Computed values

When NaFeTi3O8 (Cm) is calculated with r2SCAN+U, the nearest neighbours (Ti–O) is 1.79 Å, the nearest neighbours (Fe–O) is 1.90 Å and the nearest neighbours (Na–O) is 2.43 Å.
We ran r2SCAN on Ca₂Au₄AlSi₃ (P4̄m2) and found that its mean Bader basin volume (Ca) is 13.7 Å³, its mean Bader basin volume (Au) is 26.6 Å³, its mean Bader basin volume (Al) is 8.1 Å³ and its mean Bader basin volume (Si) is 16.2 Å³.